{"compound": "GaAlBP3", "space_group": "Imm2", "system": "on the lattice of GaAlBAs3", "method": "HSE", "lowest optical phonon at the zone centre (negative if imaginary) [cm⁻¹]": 122.5}
{"compound": "Pb4STe3", "space_group": "C2/m", "method": "r²SCAN", "density [g/cm³]": 7.914, "mean distance to the nearest neighbour [Å]": 3.124, "lattice constant a [Å]": 14.99, "lattice constant b [Å]": 4.522, "lattice constant c [Å]": 7.815, "β of the conventional cell [°]": 99.94}
{"compound": "Cd2GeSiN4", "space_group": "I-4", "system": "on the lattice of Zn2GeSiN4", "method": "r²SCAN", "mean distance to the nearest neighbour [Å]": 1.809, "mean distance from the Cd site to its 4 nearest neighbours [Å]": 2.131}
{"compound": "NiZnAl", "space_group": "Imma", "method": "PET-OMat-S (machine-learned potential)", "bulk modulus [GPa]": 110}
{"compound": "K2ZnZrS4", "space_group": "P2/m", "method": "Hartree-Fock", "volume [Å³ per atom]": 25}
{"compound": "Li₂MgHgBi₂", "space_group": "P4̄m2", "method": "SOGGA", "formation energy [eV per atom]": -0.3}
{"compound": "V₃WAl₂C₂", "space_group": "P3m1", "method": "optB88-vdW", "theoretical band gap [eV]": 0.0}
{"compound": "BaSn₂Te₃", "space_group": "P3̄m1", "method": "HSE", "remark": "doubtful: it includes the strain energy of another functional's geometry", "formation energy [eV per atom]": -0.8}